| Formula | Symmetry | System | Method | Remark | Result |
|---|---|---|---|---|---|
| Cu | Fm-3m | Ge on Cu's site at the 1/2⟨110⟩ 60° dislocation, Burgers vector 1/2⟨110⟩, line along ⟨110⟩, glide plane (111), one defect per 7.6 Å of line | DFT-PBEsol | - | Ge nearest-neighbour distance at the dislocation core 2.46 Å; net charge of Ge at the dislocation core from Löwdin population analysis -1.16 e; distance of the lowest-energy site from the dislocation core centre 3.9 Å; percentage excess in Voronoi volume at its preferred site in the pristine core 3.9 % |
| Rh | Fm-3m | Rh-site Ge impurity at the 60° dislocation (b = 1/2⟨110⟩), Burgers vector 1/2⟨110⟩, line along ⟨110⟩, glide plane (111), one defect per 8.0 Å of line | DFT-PBEsol | - | Ge nearest-neighbour distance at the dislocation core 2.5 Å; net charge of Ge at the dislocation core from Löwdin population analysis -0.35 e; distance of the lowest-energy site from the dislocation core centre 3.0 Å; percentage excess in Voronoi volume at its preferred site in the pristine core -2.5 % |
| Ge interstitial in a-Al2O3 | - | charge 0, mean over cells' lowest sites | DFT-r2SCAN | this method missed its lab check; a learned potential made the glass | d_min(Ge–X), X = any neighbouring atom 2.00 Å |
| Si | Fd-3m | Si-site Ge impurity at the 30-degree Shockley partial dislocation, Burgers vector 1/6⟨112⟩, line along ⟨110⟩, glide plane (111), core structure: glide set, with its core atoms paired along the line, one defect per 15.4 Å of line | DFT-r2SCAN | - | distance between germanium and its closest atom in the bulk, charge 0 2.39 Å; q_Löwdin(Ge), bulk, defect charge 0 -0.08 e; ΔV_rel (bulk, q = 0) 2.2 Å3 |
| Co | P6_3/mmc | Ge_Co at the prismatic ⟨a⟩ edge dislocation, Burgers vector 1/3⟨11-20⟩, line along [0001], glide plane (1-100), one defect per 8.2 Å of line | RPBE | - | Ge nearest-neighbour distance at the dislocation core 2.33 Å; net charge of Ge at the dislocation core from Löwdin population analysis -0.83 e; Hirshfeld moment on the Ge atom at the dislocation core 0.10 Bohr magnetons; distance of the lowest-energy site from the dislocation core centre 2.1 Å; percentage excess in Voronoi volume at its preferred site in the pristine core 7.2 % |
| Ge interstitial in a-Si3N4 | - | charge +1, mean over cells' lowest sites | DFT-r2SCAN | this method missed its lab check; a learned potential made the glass; the guest binds to a flaw of the glass in some cells; charge or spin leaves the guest in some cells | d_min(Ge–X), X = any neighbouring atom 1.97 Å |
| Al | Fm-3m | Ge on Al's site at the 1/2⟨110⟩ edge dislocation, Burgers vector 1/2⟨110⟩, line along ⟨112⟩, glide plane (111), one defect per 9.8 Å of line | DFT-PBEsol | - | nearest-neighbor distance of Ge in the bulk 2.85 Å; Löwdin partial charge of Ge in bulk material -0.08 e |